{"compound": "RbK4CuO2Se", "space_group": "P4/mmm", "method": "hybrid DFT (HSE06)", "theoretical smallest valence-to-conduction band separation at the same k-point [eV]": 2.65, "theoretical band-gap energy (incl. SOC) [eV]": 2.57}
{"compound": "C4H16N10O6S", "space_group": "P-1", "method": "hybrid DFT (HSE06)", "theoretical smallest valence-to-conduction band separation at the same k-point [eV]": 5.24, "theoretical band-gap energy (incl. SOC) [eV]": 5.19}
{"compound": "Co2MnTi3(PO4)6", "space_group": "P1", "method": "r²SCAN+U", "theoretical smallest valence-to-conduction band separation at the same k-point [eV]": 1.19}
{"compound": "InGa2Sb3", "space_group": "Cc", "method": "hybrid DFT (HSE06)", "theoretical smallest valence-to-conduction band separation at the same k-point [eV]": 0.65, "theoretical band-gap energy (incl. SOC) [eV]": 0.40, "theoretical lowest direct bandgap including spin-orbit interaction [eV]": 0.40}
{"compound": "C16H24CoN2O14S2", "space_group": "P-1", "method": "r²SCAN+rVV10", "theoretical smallest valence-to-conduction band separation at the same k-point [eV]": 1.06}
{"compound": "NpS2Cl2", "space_group": "C2/m", "method": "hybrid DFT (HSE06)", "theoretical smallest valence-to-conduction band separation at the same k-point [eV]": 1.97}
{"compound": "TlHgAsS3", "space_group": "Cmce", "method": "hybrid DFT (HSE06)", "theoretical smallest valence-to-conduction band separation at the same k-point [eV]": 2.47, "theoretical band-gap energy (incl. SOC) [eV]": 2.03, "theoretical lowest direct bandgap including spin-orbit interaction [eV]": 2.40}
{"compound": "Pb2AuI7", "space_group": "P-1", "method": "hybrid DFT (HSE06)", "theoretical smallest valence-to-conduction band separation at the same k-point [eV]": 1.52, "theoretical band-gap energy (incl. SOC) [eV]": 1.30, "theoretical lowest direct bandgap including spin-orbit interaction [eV]": 1.44}
{"compound": "PaHSI", "space_group": "R3m", "method": "hybrid DFT (HSE06)", "theoretical smallest valence-to-conduction band separation at the same k-point [eV]": 2.32}
{"compound": "Fr2YbF6", "space_group": "P-62m", "method": "hybrid DFT (HSE06)", "theoretical smallest valence-to-conduction band separation at the same k-point [eV]": 0.59}
{"compound": "C17H16O4", "space_group": "P1", "method": "hybrid DFT (HSE06)", "theoretical smallest valence-to-conduction band separation at the same k-point [eV]": 4.12, "theoretical band-gap energy (incl. SOC) [eV]": 3.98}
{"compound": "BaO", "space_group": "Pm-3n", "method": "r²SCAN+rVV10", "theoretical smallest valence-to-conduction band separation at the same k-point [eV]": 0.94, "lab value": "BaO (NaCl type, Fm-3m): smallest direct gap 3.98 eV (single crystal, 2 K, direct gap at X point)"}
{"compound": "C3H5NO", "space_group": "P2_1/c", "method": "r²SCAN+rVV10", "theoretical smallest valence-to-conduction band separation at the same k-point [eV]": 4.07}
{"compound": "AmBrCl2", "space_group": "Pm", "method": "hybrid DFT (HSE06)", "theoretical smallest valence-to-conduction band separation at the same k-point [eV]": 2.48}
{"compound": "K2Ag2NpS4", "space_group": "C2/m", "method": "DFT (r2SCAN)", "theoretical smallest valence-to-conduction band separation at the same k-point [eV]": 1.08, "theoretical band-gap energy (incl. SOC) [eV]": 0.90}
{"compound": "RaY2PdO5", "space_group": "P4/mbm", "method": "hybrid DFT (HSE06)", "theoretical smallest valence-to-conduction band separation at the same k-point [eV]": 3.94, "theoretical band-gap energy (incl. SOC) [eV]": 3.80, "theoretical lowest direct bandgap including spin-orbit interaction [eV]": 3.94}